crystal  space group  system  theory  remark  result
reaction Ni(dmap)2* → Ni(dmap)* + dmap* on Ni/Si-terminated NiSi(111) precovered with 10.4 O per nm²  -  1.54 nm² cell, dmap: 1-dimethylamino-2-propoxide  rev-vdW-DF2  the layer has a lower arrangement that the search missed; the barrier may be far too high, as the path may not begin at the reactant's lowest pose; the surface itself rearranges; counts from the reactant's rearranged layer; the top may be too high, as its layer is in a higher form than the reactant's; may include a further rebuilding of the surface; a lower path may have been missed  length of the breaking Ni-O bond in the transition state 2.09 Å; absolute value of the transition-state imaginary frequency, frozen slab 78 cm⁻¹; net charge on the adsorbate at the saddle point (Bader partitioning) -0.79 e; zero-point energy correction to the forward activation energy -0.04 eV
short-circuited Pt/o-Hf₀.₅Zr₀.₅O₂/Pt heterostructure (polar Pca2_1 phase, all layers (111)-oriented)  -  6 cation planes thick, ordered alloy, fcc Pt strained to fit the film, abrupt single-domain model, polarization counted from cubic fluorite, with 1/2 H added for each outermost cation at its top interface, polarized away from the top interface, planes counted from the interface that the polarization points away from  r²SCAN+rVV10  not checked against measurements  Bader charge averaged over the cations in cation plane 1 2.63 e; Bader charge averaged over the cations in cation plane 2 2.67 e; Bader charge averaged over the cations in cation plane 3 2.67 e; Bader charge averaged over the cations in cation plane 4 2.67 e; Bader charge averaged over the cations in cation plane 5 2.67 e; Bader charge averaged over the cations in cation plane 6 2.57 e
rhombohedral lanthanum aluminum oxide  R3̄c  N_O–v_La center, charge +1, C1 symmetry, atom: the defect's N, with 2 O and 1 La as neighbours  r2SCAN  -  maximum eigenvalue of the atom's 3×3 on-site Hessian block (all other atoms frozen) 36.9 eV/Å²; self-force constant along the middle principal axis with the rest of the lattice frozen 23.1 eV/Å²; self-force constant along the softest principal axis with the rest of the lattice frozen 3.69 eV/Å²
gas-phase abstraction reaction of H atoms with W(CH₃)₆ to give W(CH₂)(CH₃)₅ and H₂  -  -  r²SCAN-D4//ωB97X-D3(BJ)  the same calculation in ωB97M-V missed its lab check on transition metals' reaction enthalpies; a species has a lower, rearranged form  ΔHr(T = 298 K) -42.7 kJ/mol